1. TaSn₂ on GaAs(001): r²SCAN with HSE06 band edges (remark: this method failed its lab check) n-type barrier height 0.69 eV, p-type barrier height 0.54 eV
2. ErH₂ on Ge(001): r²SCAN interface energy 0.73 J/m^2
3. GaAs₀.₆₂₅Sb₀.₃₇₅/Hg₀.₃₁₂₅Mg₀.₆₈₇₅S, pseudomorphic on GaAs₀.₆₂₅Sb₀.₃₇₅(110): HSE06 with spin–orbit coupling valence band offset of GaAs₀.₆₂₅Sb₀.₃₇₅ with respect to Hg₀.₃₁₂₅Mg₀.₆₈₇₅S 1.928 eV, calculated E_g(GaAs₀.₆₂₅Sb₀.₃₇₅) 0.757 eV, calculated E_g(Hg₀.₃₁₂₅Mg₀.₆₈₇₅S) 2.460 eV
4. CuInSe₂(110)/CuAlTe₂(110) heterostructure: HSE06 valence band offset of CuInSe₂ with respect to CuAlTe₂ -0.29 eV
5. LaRhO₃(110)/SrCu₂O₂(100) heterostructure: r²SCAN+rVV10 with HSE06 band edges valence band offset of LaRhO₃ with respect to SrCu₂O₂ -0.02 eV, conduction band offset of LaRhO₃ with respect to SrCu₂O₂ -0.97 eV
6. I41/amd In2S3(001) on I-42m Cu2ZnGeS4(001): r²SCAN+rVV10 work of interfacial separation 0.68 J/m^2, shortest film–substrate distance 2.33 Å, interface dipole barrier 0.09 eV
7. Pnma LaScO3(100) on P42/mnm IrO2(100): r²SCAN+rVV10 (remark: an idealized interface; this method failed its lab check) ion-clamped inverse interfacial capacitance C_i⁻¹ 0.9 m²/F, EOT increase with ions held fixed 0.3 Å
8. monolayer WSi2N4 on Ti(0001): r²SCAN+rVV10 work of adhesion W_adh for rigid separation 1.316 J/m^2, interlayer distance 2.243 Å, work function Φ of the contact 4.676 eV, shift of the vacuum level caused by the 2D overlayer -1.055 eV
9. Fm-3m Au(111) on C2/m In2Ge2O7(010): r²SCAN+rVV10 (remark: this method failed a lab check: work of separation) work of interfacial separation 1.04 J/m^2
10. BiAl₀.₅Lu₀.₅O₃/KTa₀.₅Nb₀.₅O₃, pseudomorphic on SrTiO₃(001): a dielectric-dependent hybrid with spin–orbit coupling (remark: this method failed a lab check: barrier for electrons) conduction band offset of KTa₀.₅Nb₀.₅O₃ with respect to BiAl₀.₅Lu₀.₅O₃ -0.501 eV
11. Fe(110) on NiGe(210) (MnP structure): r²SCAN+rVV10 work of separation (WoS) 2.96 J/m^2, work of adhesion (limited to the metal's work of cohesion) 2.96 J/m^2, Young–Dupré contact angle 88 °, interfacial distance 1.03 Å
12. largely disordered CaRu on an amorphous ZrO₂ substrate, with 2 O/nm² at the interface: r²SCAN (remark: a learned potential made the glass) work function of the metal surface exposed by separating the interface 2.961 eV, work of adhesion W_ad for rigid separation 3.857 J/m^2
13. YAg(111)/ZrS₂(0001) junction: r²SCAN+rVV10 (remark: this method failed a lab check: work of separation) work of interfacial separation 2.06 J/m^2
14. Tl₃Ir on an amorphous Al₂O₃ substrate: r²SCAN (remark: a learned potential made the glass; this method failed a lab check: effective work function on HfO₂) EWF 3.714 eV
15. MnTe(0001)/Sc₂O₂S(0001) heterostructure: r²SCAN+rVV10 with HSE06 band edges valence band offset of MnTe with respect to Sc₂O₂S 0.36 eV, conduction band offset of MnTe with respect to Sc₂O₂S -1.82 eV
16. PdAs₂ on β-Ga₂O₃(001): r²SCAN with HSE06 band edges (remark: this method failed its lab check) n-type barrier height 1.42 eV, p-type barrier height 2.77 eV
17. SnSe(100) [Pnma]/BaNiF₆(112̄0) junction: r²SCAN+rVV10 work of interfacial separation 0.85 J/m^2, shortest film–substrate distance 1.96 Å, interface dipole barrier -2.32 eV
18. La₃Ru on an amorphous ZrO₂ substrate: r²SCAN (remark: a learned potential made the glass; this method failed a lab check: effective work function on HfO₂) EWF 3.587 eV
19. cubic CdSe(100)/CuInTe₂(001) heterostructure, fit 2: HSE06 (remark: not checked against measurements) valence band offset of CdSe with respect to CuInTe₂ -1.26 eV, conduction band offset of CdSe with respect to CuInTe₂ -0.70 eV
20. BeSe(110)/InSbS₃(001) heterostructure: r²SCAN+rVV10 with HSE06 band edges valence band offset of BeSe with respect to InSbS₃ 0.19 eV, conduction band offset of BeSe with respect to InSbS₃ 1.38 eV
21. Cu₂ZnSiS₄(010)/cubic ZrO₂(111) heterostructure: r²SCAN+rVV10 with HSE06 band edges valence band offset of Cu₂ZnSiS₄ with respect to ZrO₂ 2.37 eV, conduction band offset of Cu₂ZnSiS₄ with respect to ZrO₂ 0.07 eV
22. F-43m InAs(110) on P21/c SrNb2O6(010): r²SCAN+rVV10 with HSE06 band edges valence band offset of InAs with respect to SrNb₂O₆ 3.18 eV, conduction band offset of InAs with respect to SrNb₂O₆ -1.04 eV
23. P-4m2 Si3Ge(210) [diamond structure (310)] on Pnma AlO2H(100): r²SCAN+rVV10 work of interfacial separation 0.67 J/m^2, shortest film–substrate distance 1.74 Å, interface dipole barrier 1.41 eV
24. I4/mmm TiGa3(112) on Pnna GeAsSe(001): r²SCAN+rVV10 shortest film–substrate distance 2.60 Å, interface dipole barrier -0.24 eV
25. K₀.₅Ag₀.₅TaO₃/KNbO₃, pseudomorphic on SrTiO₃(001): a dielectric-dependent hybrid with spin–orbit coupling valence band offset of K₀.₅Ag₀.₅TaO₃ with respect to KNbO₃ 0.282 eV, calculated E_g(K₀.₅Ag₀.₅TaO₃) 3.496 eV, calculated E_g(KNbO₃) 2.983 eV
26. I4/mcm Ta2Si(112) on R-3c Ga2O3(0001): r²SCAN+rVV10 shortest film–substrate distance 2.15 Å, interface dipole barrier 0.07 eV
27. CuS₂(100) on Ag₂O₃(010): r²SCAN+rVV10 with HSE06 band edges (remark: this method failed a lab check: a barrier's change between two metals on one substrate) n-type barrier height 0.32 eV, p-type barrier height 1.38 eV
28. PbZrO3/LaScO3 on PbZrO3(001): a dielectric-dependent hybrid with spin–orbit coupling (remark: this method failed a lab check: barrier for electrons) conduction band offset of LaScO₃ with respect to PbZrO₃ 1.789 eV
29. Pt₃Ir on an amorphous SiO₂ substrate: r²SCAN with HSE06 band edges (remark: a learned potential made the glass; doubtful) p-type barrier height 4.086 eV
30. In0.25Al0.6875Ga0.0625P/GaAs on In0.25Al0.75P(110): HSE06 with spin–orbit coupling conduction band offset of GaAs with respect to In₀.₂₅Al₀.₆₈₇₅Ga₀.₀₆₂₅P 0.178 eV, valence band offset of In₀.₂₅Al₀.₆₈₇₅Ga₀.₀₆₂₅P with respect to GaAs -0.971 eV, calculated E_g(In₀.₂₅Al₀.₆₈₇₅Ga₀.₀₆₂₅P) 2.202 eV, calculated E_g(GaAs) 1.409 eV
31. Ta₂O₅(110)/LiBr(100) heterostructure: r²SCAN+rVV10 with HSE06 band edges valence band offset of Ta₂O₅ with respect to LiBr -0.92 eV, conduction band offset of Ta₂O₅ with respect to LiBr -2.37 eV
32. Li(111)/YOF(0001) junction: r²SCAN+rVV10 (remark: this method failed a lab check: work of separation) work of interfacial separation 0.47 J/m^2